Compound & Symmetry & Case & Functional & Remark & Result \\
\hline
Ba2PtPdGa6 & R-3m & (11-20) surface, 6.5 Å film & DFT-PBEsol & - & surface energy 0.87 J/m2 \\
hexagonal titanium diboride & - & Ru-for-Ti substitution (RuTi), 1 in 8 & DFT-r2SCAN & - & substitution energy 3.72 eV \\
6R-tantalum(IV) sulfide & - & Mo-for-Ta substitution (MoTa) (site 1 of 2), 1 in 8 & r²SCAN+D3(BJ) & doubtful: the cells may differ in a second way, such as a distortion that only some of them made, so their differences needn't come from the stated change & density of states within about 0.4 eV of the Fermi level 0.531 states/eV per atom \\
Sc2CoSi2 & C2/m & neutral Sc vacancy (6-fold site), 30-atom cell, from the pure elements & DFT-r2SCAN & - & formation energy 3.19 eV \\
NiSn$_{2}$ & Pnma & - & DFT-PBEsol & - & density of states within about 0.4 eV of the Fermi level 0.488 states/eV per atom; shear modulus (Hill average) 26.92 GPa; Young's modulus (Hill average) 72.44 GPa; Poisson's ratio (Hill average) 0.346; longitudinal speed of sound in a polycrystal 3.693 km/s; transverse speed of sound in a polycrystal 1.794 km/s \\
Pt2CuAl3 & P-4m2 & Ge substituting for Al (next to 4 Pt), 1 in 12 & DFT-r2SCAN & - & density of states within about 0.4 eV of the Fermi level 0.371 states/eV per atom \\
Ni2CuAl3 & P21/m & neutral Ni vacancy (site 1 of 2), 24-atom cell & DFT-r2SCAN & - & mean outward shift of the defect site's first shell of neighbours -0.037 Å; largest shift of a host atom 0.052 Å \\
NiPd$_{4}$ & - & (001) film, about 9 Å thick ({100} on the underlying cubic axes) & SCAN+rVV10 & - & density of states within about 0.2 eV of the Fermi level 1.004 states/eV per atom; spin polarisation near the Fermi level -44.31 %; largest spin moment on one atom 1.073 μB \\